Computed values

According to r2SCAN, BaPtP (P213, no. 198) has a mean atoms-in-molecules (AIM) charge on Ba of 1.29 e, a mean atoms-in-molecules (AIM) charge on Pt of -0.78 e and a mean atoms-in-molecules (AIM) charge on P of -0.51 e.
At the r2SCAN level, Ca2Zn12Ga5 (R-3m, no. 166) shows a mean atoms-in-molecules (AIM) charge on Ca of 1.35 e, a mean atoms-in-molecules (AIM) charge on Zn of -0.14 e and a mean atoms-in-molecules (AIM) charge on Ga of -0.20 e.
According to r2SCAN+rVV10, C17H13ClCuN4O4 (P-1, no. 2) has a mean atoms-in-molecules (AIM) charge on Cu of 1.13 e, a mean atoms-in-molecules (AIM) charge on C of 0.28 e, a mean atoms-in-molecules (AIM) charge on O of -0.85 e, a mean atoms-in-molecules (AIM) charge on N of -0.91 e, a mean atoms-in-molecules (AIM) charge on H of 0.14 e and a mean atoms-in-molecules (AIM) charge on Cl of -0.74 e.
At the r2SCAN level, RbBaZnF6 (Imma, no. 74) shows a mean atoms-in-molecules (AIM) charge on Rb of 0.93 e, a mean atoms-in-molecules (AIM) charge on Ba of 1.73 e, a mean atoms-in-molecules (AIM) charge on Zn of 1.72 e and a mean atoms-in-molecules (AIM) charge on F of -0.73 e.
At the r2SCAN+rVV10 level, C18H30O24Zn3 (C2, no. 5) shows a mean atoms-in-molecules (AIM) charge on Zn of 1.45 e, a mean atoms-in-molecules (AIM) charge on H of 0.53 e, a mean atoms-in-molecules (AIM) charge on C of 0.56 e and a mean atoms-in-molecules (AIM) charge on O of -1.26 e.
According to r2SCAN, Sr4CdTl3 (I4/mmm) has a mean atoms-in-molecules (AIM) charge on Sr of 1.29 e, a mean atoms-in-molecules (AIM) charge on Cd of -1.09 e and a mean atoms-in-molecules (AIM) charge on Tl of -1.36 e.
According to r2SCAN, BaPt3P2 (C2/m) has a mean atoms-in-molecules (AIM) charge on Ba of 1.41 e, a mean atoms-in-molecules (AIM) charge on Pt of -0.49 e and a mean atoms-in-molecules (AIM) charge on P of 0.02 e.
According to r2SCAN, Y2Rh3Ir (R-3m) has a mean atoms-in-molecules (AIM) charge on Y of 1.68 e, a mean atoms-in-molecules (AIM) charge on Rh of -0.75 e and a mean atoms-in-molecules (AIM) charge on Ir of -1.10 e.
According to r2SCAN+rVV10, CsDySiS4 (P212121, no. 19) has a mean atoms-in-molecules (AIM) charge on Cs of 0.84 e, a mean atoms-in-molecules (AIM) charge on Dy of 1.99 e, a mean atoms-in-molecules (AIM) charge on Si of 2.71 e and a mean atoms-in-molecules (AIM) charge on S of -1.38 e.
At the r2SCAN level, Ta3AsS3 (P63/m, no. 176) shows a mean atoms-in-molecules (AIM) charge on Ta of 1.49 e, a mean atoms-in-molecules (AIM) charge on As of -1.28 e and a mean atoms-in-molecules (AIM) charge on S of -1.07 e.
At the r2SCAN level, Ca2MnPd3As4 (P-4m2) shows a mean atoms-in-molecules (AIM) charge on Ca of 1.46 e, a mean atoms-in-molecules (AIM) charge on Mn of 0.82 e, a mean atoms-in-molecules (AIM) charge on Pd of -0.52 e and a mean atoms-in-molecules (AIM) charge on As of -0.55 e.
According to r2SCAN+U, TlUCl6 (C2/m, no. 12) has a mean atoms-in-molecules (AIM) charge on Tl of 0.84 e, a mean atoms-in-molecules (AIM) charge on U of 2.53 e and a mean atoms-in-molecules (AIM) charge on Cl of -0.56 e.